Calculated properties

AM05 run on ZrTaPt (space group P4/nmm) finished: E_form = -0.47 eV/atom
LDA run on ReTe2 (rhenium ditelluride) (space group P-6m2) (remark: doubtful: it includes the strain energy of another functional's geometry) finished: E_form = 0.36 eV/atom
MS2 run on GaAl3P3Sb (space group P3m1) (remark: doubtful: it includes the strain energy of another functional's geometry) finished: E_form = -0.46 eV/atom
PET-MAD-S 1.6 (machine-learned potential) run on BaYCuSe3 (space group Cmcm) finished: E_form = -1.87 eV/atom
HSE06 run on Ta3W2Ti (space group Cmm2) finished: E_form = 0.02 eV/atom
PBEsol run on Sn3C (space group P63mc) finished: E_form = 0.53 eV/atom
PBEsol run on Sr4GeSI2 (space group P2/m) finished: E_form = -1.49 eV/atom
BEEF-vdW run on ordered TiS1.25Se0.75 (space group Pm) finished: E_form = -1.26 eV/atom
PBEsol run on La3SnP4 (space group Pm-3m) finished: E_form = -1.08 eV/atom
AM05 run on YCuSi (space group P-6m2) finished: E_form = -0.69 eV/atom
r2SCAN+rVV10 run on TiNiGe (space group P-6m2) finished: E_form = -0.63 eV/atom
HSE06 run on TiNi2Si (space group Fm-3m) finished: E_form = -0.69 eV/atom
rVV10 run on ZrPt2S2Se4 (space group P3m1) finished: E_form = -0.75 eV/atom
vdW-DF run on MgGaInSe2Te2 (space group C2) finished: E_form = -0.70 eV/atom
LDA run on InGaAlAs3 (space group Cm) finished: E_form = -0.32 eV/atom
LDA run on InSbGeS4 (space group R3m) (remark: doubtful: it includes the strain energy of another functional's geometry) finished: E_form = -0.45 eV/atom
r2SCAN+D4 run on InAsO4 (indium(III) arsenate) (space group I41/amd) (remark: doubtful: it includes the strain energy of another functional's geometry) finished: E_form = -1.61 eV/atom [experiment: InAsO4 (phase not stated): formation enthalpy = -233.8 kcal/mol (298 K)]
PET-OMat-S (machine-learned potential) run on Hf3Rh (space group Fm-3m) finished: E_form = -0.18 eV/atom
PBEsol+D3(BJ) run on KAuTe (space group P63/mmc) finished: E_form = -0.56 eV/atom
r2SCAN+D3(BJ)-ATM run on Ag2SI4 (space group I4/m) finished: E_form = -0.26 eV/atom
LDA run on Ti8In (space group I4/mmm) (remark: doubtful: it includes the strain energy of another functional's geometry) finished: E_form = -0.04 eV/atom
MACE-MPA-0 (machine-learned potential) run on InPbO3 (space group P-31m) finished: E_form = -1.26 eV/atom
HSE06 run on Ni3Sn (space group P63/mmc) (remark: doubtful: it includes the strain energy of another functional's geometry) finished: E_form = -0.16 eV/atom [experiment: formation enthalpy = -93.8 kJ/mol (LT, 298 K)]
HSE06 run on AlGa3N3As (space group Cm) finished: E_form = -0.38 eV/atom